Simulation summary

Calculations on a Cl–N defect pair (Cl_C–N_C) in 4H-SiC (4H polytype, charge 0, C1 symmetry, atom: the defect's N, with 3 Si as neighbours) with HSE06 at r²SCAN's lattice (remark: the structure may be metastable in r2SCAN) yield an Einstein frequency along the stiffest axis (all other atoms fixed) of 803 1/cm.
With r²SCAN + a Boltzmann size-effect model, we obtain for Al6Re in Cmcm ((101) top surface, current along [010], single crystal with fully diffuse surfaces) (remark: not checked against measurements; its bulk resistivity comes from a calculation that missed its lab check) a ρ(295 K) of a square wire, w = h = 5 nm of 90.1 μΩ-cm, a ρ(295 K) of a square wire, w = h = 10 nm of 64.1 μΩ-cm and a ρ(295 K) of a square wire, w = h = 20 nm of 51.2 μΩ-cm.
Calculations on a free-standing (100) film of 6 cation layers cut from polar orthorhombic (Pca21) HfO2 (polar axis c, at +1.5% biaxial strain, bare) with PBEsol on r²SCAN+rVV10 geometries (remark: not checked against measurements) yield a relative energy of the identically strained bulk counterpart (unstrained monoclinic P21/c bulk taken as zero) of 79.5 meV per cation.
With harmonic transition-state theory on r²SCAN+rVV10//rev-vdW-DF2, we obtain for the elementary step Ru(C₂H₅)(CO)₂* + * → Ru(CO)₂* + C₂H₅* on Ru(0001) (remark: the same calculation in rev-vdW-DF2 missed its lab check on barriers) a decadic logarithm of the forward rate coefficient in s⁻¹ at 200 °C of 3.6, a decadic logarithm of the forward rate coefficient in s⁻¹ at 300 °C of 5.4, a decadic logarithm of the forward rate coefficient in s⁻¹ at 400 °C of 6.6 and a log10 of the reverse rate coefficient in s⁻¹ per surface site at 300 °C, for unit coverages of the reacting species of 4.7.
Calculations on a single N atom on a pristine freestanding hexagonal SiO₂ bilayer with RPBE-D3(0) on r²SCAN+rVV10 geometries (remark: r2SCAN+rVV10 missed the one such barrier measured; the atom probably desorbs more easily than it passes; partly strain, at r2SCAN+rVV10's lattice constant) yield a penetration barrier through the sheet from the landing site of 0.44 eV.
With r²SCAN with semicore states, we obtain for a Zn atom (bonded to 4 O at 1.94 to 2.04 Å) in a-InGaZnO (In:Ga:Zn = 1:3:2) (defect-free, quenched sample 2) (remark: such values missed their lab check; a learned potential made the glass) a ⁶⁷Zn C_Q of 16.0 MHz.
Calculations on a Ga atom (bonded to 4 O; 3.22 Å from the defect) at an O vacancy holding one H (charge -1; as H on metal; the missing O was bonded to 1 In and 2 Ga; nearest metals Ga at 1.7 Å, In at 1.8 Å, Ga at 2.3 Å, Ga at 3.2 Å and Ga at 3.3 Å) in a-InGaZnO (In:Ga:Zn = 1:4:1) with r²SCAN (remark: such values missed their lab check; a learned potential made the glass; metals trap two of the electrons, and in HSE06 such forms are almost never as stable as charge +1) yield a gallium-71 quadrupolar coupling C_Q of -13.0 MHz and an EFG tensor asymmetry of 0.45.
With r²SCAN on r²SCAN+rVV10 geometries, we obtain for a W atom (in F5W; bonded to 5 F, and to 2 O of the surface) of the adsorbed product of the step O-H* + WF6 → O-WF5* + HF on amorphous InGaZnO₄ surface with OH at an areal density of 6.9 nm⁻² (coverage 0.86 per nm²) (remark: one small patch, and a learned potential made the glass; the surface is metastable, as it has a lower form; the product may have lower forms) a ground-state partial charge on W from Bader analysis of 3.29 e.
Calculations on the gas-phase reaction MoHF5 → MoF5 + H with ωB97M-V//PBE0-D3(BJ) (remark: not checked against measurements) yield a reaction enthalpy for bond cleavage at 298 K of 111.8 kJ mol⁻¹, a ΔG (298 K, 1 bar) of 74 kJ mol⁻¹, a ΔG (500 K, 1 bar) of 49 kJ mol⁻¹ and a ΔG (700 K, 1 bar) of 23 kJ mol⁻¹.
Calculations on a full inhibitor layer of chlorotrimethylsilane (bound by SiMe3Cl + H* → SiC3H9* + HCl) on a-Al₂O₃ slab with 7.2 surface OH per nm² (1.11 nm² cell, 2.7 molecules per nm²) with r²SCAN+rVV10 (remark: one patch of a glass that a learned potential made; the slab has a lower form) yield a diameter of the largest hole left once the weakest-bound molecule is removed of 4.8 Å, a surface coverage θ from the molecules' van der Waals radii of 0.76, a D_max of the openings in the layer of 3.3 Å and an average layer height above the surface, taken at the molecules' uppermost atoms of 3.6 Å.
Calculations on one Bi atom on free-standing monolayer 1H-MoTe2 with one Te vacancy in the upper face (where it lands from above, in a periodic sheet of 62 atoms) with HSE06+rVV10 on r²SCAN+rVV10 geometries yield a HOMO energy referenced to vacuum at the atom-bearing face of -5.26 eV and a LUMO energy referenced to vacuum at the atom-bearing face of -4.72 eV.
With r²SCAN-D4//ωB97X-D3(BJ), we obtain for the gas-phase dissociative electron attachment e⁻ + Nb(NtBu)Br3 → Nb(NtBu)Br2 + Br⁻ (remark: not checked against measurements) a 0 K thermochemical limit for the reaction of 0.71 eV.
With r²SCAN, we obtain for a Ga atom (neighbours O at 1.86, 1.89 and 1.90 Å; H at 1.60 Å; nearest metal Ga at 2.99 Å; 1.6 Å from the defect) at interstitial H (charge -1; as H on metal; nearest metals Ga at 1.6 Å, Ga at 2.1 Å, Zn at 2.9 Å, Ga at 3.2 Å and Ga at 3.2 Å) in a-InGaZnO (In:Ga:Zn = 2:1:2) (remark: such values missed their lab check; a learned potential made the glass; usually not the lowest form at this charge) a gallium-71 quadrupolar coupling C_Q of -10.2 MHz and an EFG tensor asymmetry of 0.59.
With LDA, we obtain for La–Si co-doped polar o-phase ZrO₂ (Pca2_1) with La on 12.5% and Si on 6.25% of cation sites, compensated by vacancies on 3.12% of O sites (stress-free, one quasi-random Zr26La4Si2O62 cell) (remark: the polar phase is strongly distorted; linear only in small fields) a mean static relative permittivity at constant strain of 35.6, a long-axis (a) static dielectric constant, strain-clamped of 23.0, an ε_b at fixed strain (static) of 33.2 and a polar-axis (c) static dielectric constant, strain-clamped of 50.6.
With r²SCAN+rVV10, we obtain for initially clean Ge(100)-p(2×2) with buckled dimers after adsorption of 7.8 H atoms per nm² (1.28 nm² cell) (remark: a rebuilt layer, which a real surface needn't reach) a mean Bader charge of added H bonded to 1 Ge of -0.31 e and an average H–Ge distance for added H with 1 bonded Ge neighbours of 1.537 Å.
Calculations on a 6-atom Al cluster on α-cristobalite SiO2(101) with 4.9 F per nm² (lowest form found, unreacted with the surface) with GGA-PBEsol (remark: the same calculation in r2SCAN+rVV10 missed its lab check; rests on an intact structure that is metastable against reacting with the surface) yield an energy gain per atom on clustering of isolated adatoms (positive if clustering is favorable) of 2.07 eV, a detachment energy of one atom to an isolated adatom of 3.31 eV, an energy per atom relative to the bulk metal of 1.58 eV, a mean adsorption energy per atom relative to free atoms (positive = exothermic) of 2.23 eV, an energy to split into supported clusters of 4 and 2 atoms of 4.43 eV and an energy to split into supported clusters of 3 and 3 atoms of 4.15 eV.
With PBE0-D3(BJ), we obtain for the gas-phase reaction [LaF3]2 → 2 LaF3 (remark: not checked against measurements) a 298 K dissociation enthalpy of 203.6 kJ mol⁻¹ and a ΔrS(298 K, 1 bar) of 173 J/(mol K).
With r²SCAN+rVV10//rev-vdW-DF2, we obtain for the step Si₂H₆* + Cl* → SiH₃SiH₂* + HCl* on Rh(111) with a preadsorbed Cl coverage of 4.0 nm⁻² (1.01 nm² cell) (remark: the same calculation in rev-vdW-DF2 missed its lab check on clean surfaces' barriers; an adsorbed state may be short-lived; a bond is so stretched that an adsorbate may be little more than its pieces; the path may rise further; only an estimate, as no saddle converged; the slab's lower magnetic state isn't used; further bonds break past the saddle; the top lies below the separated reactants or products) a reverse activation barrier from the separately adsorbed products of 2.62 eV.
Calculations on Ni(CCHCHCHCH)(CH₂CHCH₂) (with cyclic CCHCHCHCH) adsorbed on the Ni(111) slab with rev-vdW-DF2 yield a net atoms-in-molecules (AIM) charge of the adsorbate of -0.37 e, an adsorption-induced work function change at a coverage of one adsorbate per 0.85 nm² of -1.24 eV and a highest unscaled harmonic adsorbate frequency ω_max of 3114 1/cm.
With LAK on r²SCAN geometries, we obtain for an O atom (bonded to 2 In and 1 Ga; to 3 In and 1 Ga without the defect; 1.72 Å from the defect) at interstitial H (charge +1; as a hydroxyl; nearest metals In at 2.4 Å, In at 2.8 Å, In at 2.8 Å, In at 2.9 Å and Ga at 3.0 Å) in a-InGaZnO (In:Ga:Zn = 4:1:1) (remark: such values missed their lab check; a learned potential made the glass) a NQCC C_Q for ¹⁷O of -3.05 MHz.
Calculations on the reaction Si-C + H2O → Si-OH + H-C of one molecule with one Si-C bond in hybrid organosilica glass (SiCOH) with CH₂ substituted for one in four bridging oxygens (simulation cell Si₃₂C₁₆O₄₈H₃₂) (at one 1.86 Å bond picked as typical, with the attacked Si bonded to 3 O and 1 C, and the leaving C to 2 H and 2 Si at angles of 106°, 109° and 117° to the bond) with rev-vdW-DF2 on r²SCAN+rVV10 geometries (remark: the same calculation in r2SCAN+rVV10 missed its lab check on reaction energies; the glass is a bond-switching model) yield a reaction energy ΔE referenced to the isolated molecule and the bare glass, negative if favorable of -0.20 eV.
With optB88-vdW//r²SCAN+rVV10, we obtain for an inhibitor layer of chlorotrimethylsilane (bound by SiMe3Cl + H* → SiC3H9* + HCl) on a-Si₃N₄ slab terminated by NH₂ (4.3 nm⁻²) and NH (4.3 nm⁻²) (1.16 nm² cell) (remark: r2SCAN+rVV10 missed its lab check on layers' densities and losses; one patch of a glass that a learned potential made; the full layer is unfavourable at 200 °C and 100 Pa; the slab has a lower form; this layer may not form) a stepwise reaction energy per added molecule for a coverage increase from 1.7 to 2.6 molecules/nm² of 0.43 eV and a stepwise reaction energy per added molecule for a coverage increase from 2.6 to 3.4 molecules/nm² of 0.93 eV.
With r²SCAN+rVV10, we obtain for a t-Hf₀.₅Zr₀.₅O₂ (101) slab in vacuum (P42/nmc, 5 cation layers) (indexed on a 3.6 × 3.6 × 5.2 Å cell, Hf and Zr in alternate planes, with 1 HF taken up on each face per 45 Å² cell) (remark: not checked against measurements; sensitive to the arrangement of H; the k-mesh can miss a band edge) an electron affinity E_ea of the termination with the higher vacuum energy, using the bulk conduction band edge of 3.07 eV and a depth of the bulk conduction band minimum below vacuum on the lower-vacuum-level side of 2.99 eV.
With RPBE//r²SCAN+rVV10, we obtain for the etch step (*Si)2(*SiCl)GeCl → the surface without it + GeCl2(g) (GeCl2 leaving, with its neighbour's Cl; Ge in place of the reacting Si atom) on Si(100) 2×1 with both atoms of every dimer bearing one Cl (1.18 nm² cell) (remark: r2SCAN+rVV10 missed its lab check on barriers; a spin crossing wasn't calculated; for the first to leave a perfect terrace; other bonds change too; the products lie above the transition state; the saddle covers only part of the step) an overall barrier including desorption (largest rise from any state to a later one) of 3.50 eV.